crystal; space group; case; theory; remark; result
GaAlAs2:Be (P-4m2, [Be] = 6.8×10²⁰ cm⁻³, 6.25% of Ga sites); -; ordered alloy, neutral dopants in a periodic supercell, undoped r2SCAN lattice parameters, without SOC; LAK on r²SCAN geometries; not checked against measurements; scattering potential of the dopant for valence band holes (product of cell volume and r.m.s. matrix element, wave vector change 0.55 Å⁻¹, 0.21 eV from the band edge) 15 eV Å³
non-crystalline Ta2O5; -; reaction Ta-O + HCl → Ta-Cl + H-O of one molecule with one Ta-O bond, scission of a representative 1.87 Å bond, with 6 O around the attacked tantalum and 2 Ta subtending 135° at the leaving oxygen; r²SCAN+rVV10; "a learned potential made the glass; the molecule splits at another bond first; the attacked bond doesn't fully break"; computed supercell band gap at Γ in the product state 3.39 eV
interstitial oxygen near the interface between amorphous SiO2 and amorphous InGaZnO4 in model 2; -; d = 0.4 Å from interface 2 into a-SiO2, bonding: 2 O (q = +2), 1 Si + 2 Zn (q = -2); r²SCAN; "one site in one model; includes a wider rearrangement of the stack; the same calculation in HSE06 missed its lab check"; effective correlation energy U (negative for negative-U behavior), charge state 0 0.03 eV
wet-etch step in which H3PO4 in water breaks the Si-O bond of the SiO2 cluster model SiF3-OSi(OH)3; -; etchant at 1 mol/L, no additional explicit waters, associative path; r²SCAN-D4/SMD//B3LYP-D4; this method missed its lab check; "effective activation Gibbs energy at 25 °C (maximum rise above the lowest preceding minimum, reactants included) 54.9 kJ/mol; log10 of the per-bond transition state theory rate in s⁻¹ at 25 °C in 1 M etchant 3.2"
single Co adatom on Cu(111) with Zn in a quarter of its top layer; -; -; r²SCAN+rVV10; the added element's arrangement is assumed; "nearest Cu neighbor distance at the minimum-energy binding site 2.37 Å; vertical adatom height in the most favourable adsorption site, referenced to the clean surface's outermost atom 1.69 Å; Bader charge q in the most favorable site 0.20 e; adatom spin moment magnitude (Hirshfeld) at the preferred adsorption site 2.11 μB"
zinc-blende gallium(III) arsenide; No. 216; substitutional zirconium on the gallium site, charge 0, spin 1/2, about D2 symmetry, nucleus: As with 4 Ga at 2.44 to 2.45 Å, 6.22 Å from the atom with the most spin, mean of 4 alike; DD-PBE0 on HSE06 geometries; the isotropic part lacks core polarization; "isotropic hyperfine coupling to arsenic-75 10.6 MHz; ⁷⁵As anisotropic hyperfine constant b (A∥ = a + 2b) 1.01 MHz"
[Hf(OH)2(H2O)6]²⁺(aq) + C2H6O2(aq) ⇌ [Hf(C2H5O2)(OH)(H2O)6]²⁺(aq) + H2O; -; ligand, in any protonation state: ethylene glycol; DLPNO-CCSD(T)/CBS//B3LYP-D4 plus ωB97M-V/SMD solvation with no outer waters; not checked against measurements, and ωB97M-V/SMD's mean absolute error on binding constants is 9.3 log units; log K value for the reaction at 25 °C 0.4
polar o-phase (Pca21) Hf0.5Zr0.5O2 (111) layer between two grounded Pt (111) contacts; -; 6 cation planes thick, ordered alloy, fcc Pt strained to fit the film, abrupt single-domain model, polarization counted from cubic fluorite, with 1 O removed for each outermost cation at its top interface, polarized toward the top interface, planes counted from the interface that the polarization points away from; r²SCAN+rVV10; "not checked against measurements; an electrode reconstructed; the film became polar in the plane at an interface"; "mean net Bader charge on the cations of cation layer 1 2.62 e; mean net Bader charge on the cations of cation layer 2 2.67 e; mean net Bader charge on the cations of cation layer 3 2.67 e; mean net Bader charge on the cations of cation layer 4 2.67 e; mean net Bader charge on the cations of cation layer 5 2.67 e; mean net Bader charge on the cations of cation layer 6 2.24 e"
the aqueous cleavage of the Si-O bond of SiF3-OTi(OH)3 (a cluster model of a silicate of Ti) by OH⁻; -; 3 further explicit waters, etchant at 1 mol/L, associative path; LC-ωPBE-D3(BJ)/SMD//B3LYP-D4; "this method missed its lab check; in ωB97M-V/SMD it lies below a neighboring minimum, so is no barrier from that side; includes the metal's uptake of water; the metal may hold too few waters; forms with a further bridge, which can be much lower, were left out"; free energy of the H-transfer transition state TS3 relative to the isolated reactants at 25 °C -40.5 kJ/mol
bare Au(111); -; gain peak (mostly the umbrella of CH3 bonded to Si) in the infrared difference spectrum (after less before, reacting groups only, field normal to the surface, 20 cm-1 line width) of the step SiMe3(NMe2) → SiMe3* + NMe2*, 1.2 nm² cell; r²SCAN+rVV10; "not checked against measurements; the real surface's full reconstruction is left out; the product may have lower forms"; IR band strength gained per cell, quoted for a single line with the same peak height 1.2 km/mol
amorphous InGaZnO4 of low density (4.75 g/cm³); -; "O atom (bonded to 1 In, 1 Ga and 1 Zn; 2.98 Å from the defect) at an O vacancy (charge +2; the missing O was bonded to 2 In and 1 Ga; nearest metals Ga at 2.1 Å, In at 2.3 Å, In at 3.2 Å, In at 3.2 Å and Zn at 4.0 Å)"; r²SCAN; "such values missed their lab check; a learned potential made the glass; includes a lasting rearrangement of the glass"; "C_Q (e²qQ/h) of ¹⁷O 5.75 MHz; asymmetry η_Q of the quadrupole coupling tensor 0.32"
hydroxylated w-ZnO(0001) with a bridging OH coverage of 5.6 nm⁻²; -; "C atom (bonded to 3 H and Si; one of 2 alike) of intact adsorbed SiMe2(NMe2)2, 0.92 nm⁻² coverage"; r²SCAN+rVV10; "the slab has an unscreened polarization field; a bond of the surface opens"; "minimum C–H bond length 1.09 Å; max. C-H bond distance 1.10 Å; carbon–silicon bond length 1.95 Å; height relative to the topmost heavy atom of the surface before adsorption 3.1 Å"
hexagonal La2O3(0001), clean at the outset, after O→F exchange of 0.8 O per nm² with 2 F per O removed; -; periodic surface cell, 1.20 nm² in area; r²SCAN+rVV10; -; vacuum level offset between the modified and unmodified surfaces (modified minus unmodified), referenced to the bulk-like region of the slab 0.03 eV
a shorted capacitor of polar (Pca21) Hf0.5Zr0.5O2 (001) between O-ended IrO2(100) electrodes; -; 8 cation planes thick, ordered alloy, rutile IrO2 strained to fit the film, abrupt single-domain model, polarization counted from cubic fluorite, with 1/2 O removed and 1/2 F added for each outermost cation at its top interface, polarized toward the top interface, at the interface that the polarization points toward; r²SCAN+rVV10; "not checked against measurements; an electrode reconstructed; the film became distorted at an interface; the film reconstructed here"; greatest out-of-plane protrusion of the film's O atoms past its interfacial cation layer 1.20 Å
baddeleyite-type hafnia; -; complex of substitutional zirconium on the hafnium site and substitutional lanthanum on the hafnium site, q = +2, S = 3/2, approximately C1 symmetry; DD-PBE0 on HSE06 geometries; -; "total hafnium spin population -0.08 electrons; total lanthanum spin population 0.04 electrons; total oxygen spin population 3.06 electrons; total zirconium spin population -0.03 electrons"
interstitial O near the interface of Al2O3 on Al0.25Ga0.75N(0001); -; 5.9 Å into the Al0.25Ga0.75N from interface 1, the Ga face, (0001), of Al0.25Ga0.75N against Al2O3, bonded to 1 Al + 3 Ga at charge +2, bonded to 1 Al + 2 Ga at charge -2; r²SCAN; "one site in one model; includes a wider rearrangement of the stack; the defect moves or rebonds away from this site; the same calculation in HSE06 missed its lab check"; +2/0 trap level above the Al0.25Ga0.75N valence band edge 1.08 eV